Task: estimate the r²SCAN on r²SCAN+rVV10 geometries result for a surface Ni atom (bonded to 9 Ni, and to Co of the adsorbate; 0.1 Å below the adsorbate-free surface's top heavy atom) beside the adsorbed product of the step CoCp(CO)2 → Co(C5H5)(CO)* + CO* on bare (111)-oriented nickel surface (coverage 1.20 per nm²) (remark: the product may have lower forms).
Answer: Bader charge of Ni (ground state) -0.09 e, Bader charge of Ni (with the core hole, counting its charge) 0.07 e, local spin moment of Ni (ground state) 0.73 μB and local spin moment of Ni (with the core hole) -0.01 μB

Q: What does r2SCAN give for an interstitial Ni atom in amorphous SiOC with 9% C and no H (charge +2, mean over cells' lowest sites) (remark: the glass is a bond-switching model)?
A: The Bader charge of Ni is 1.37 e and the net spin moment is 2 μB.

Q: What does r²SCAN on r²SCAN+rVV10 geometries give for a surface Ni atom (bonded to 4 Si, and to Cl of the adsorbate; 0.2 Å above the adsorbate-free surface's top heavy atom) beside intact adsorbed InCl3 on clean (010) face of orthorhombic NiSi (Pnma, shortest axis b) (coverage 0.89 per nm²) (remark: the thin slab distorts; the surface is metastable, as it has a lower form; partly dissociated, with a bond stretched by over 18%; at best metastable, as a reacted form is lower)?
A: The Bader charge of Ni (ground state) is -0.31 e and the Bader charge of Ni (with the core hole, counting its charge) is 0.04 e.

Q: What does r2SCAN give for interstitial Ni in amorphous ZrO₂ (charge +2, mean over cells) (remark: a learned potential made the glass; an electronic state is unsure)?
A: The Bader charge of Ni (at the transition state of migration) is 1.15 e, the net spin moment (at the transition state of migration) is 1.3 μB, the distance from Ni to its nearest atom (at the transition state of migration) is 1.83 Å and the strain energy of the glass (at the transition state of migration) is 3.89 eV.

Q: What does r2SCAN give for Ni diffusion by exchange with a vacancy in orthorhombic TiSi₂ (space group Cmcm) (on Ti's site, paired with a vacancy of Ti, axes a < c < b)?
A: The Bader charge of Ni (at the transition state) is -0.89 e, the magnetic moment of Ni (at the transition state) is 0 μB, the relaxation volume (at the transition state) is 10.7 Å³ and the shortest Ni-Si distance (at the transition state) is 2.11 Å.

Task: estimate the r2SCAN result for interstitial Ni in amorphous LaAlO₃ (charge -1, mean over cells' lowest sites) (remark: a learned potential made the glass; charge or spin leaves the guest in some cells).
Answer: Bader charge of Ni -0.42 e and net spin moment 1 μB

Q: What does r2SCAN give for interstitial Ni in amorphous Y₂O₃ (charge +2, mean over cells' lowest sites) (remark: a learned potential made the glass)?
A: The Bader charge of Ni is 1.03 e and the net spin moment is 1 μB.

Q: What does r2SCAN give for an additional nickel atom in an a-C:H matrix with 36 atomic percent hydrogen (charge +2, mean over cells' lowest sites) (remark: the glass is a bond-switching model; charge or spin leaves the guest in some cells; an electronic state is unsure)?
A: The Bader charge of Ni is 0.68 e and the net spin moment is 0.0 μB.

Task: estimate the r2SCAN result for a Ni substitutional on Ta in hexagonal Ta₅N₆ (space group P6₃/mcm) (the lowest of the inequivalent sites).
Answer: Bader charge of Ni 1.07 e, magnetic moment of Ni 1.40 μB, relaxation volume -2.1 Å³ and shortest Ni-N distance 2.13 Å

Q: What does r2SCAN give for interstitial Ni in amorphous MgAl₂O₄ (charge +1, mean over cells) (remark: a learned potential made the glass)?
A: The Bader charge of Ni (at the transition state of migration) is 0.58 e, the net spin moment (at the transition state of migration) is 1 μB, the distance from Ni to its nearest atom (at the transition state of migration) is 1.92 Å and the strain energy of the glass (at the transition state of migration) is 2.18 eV.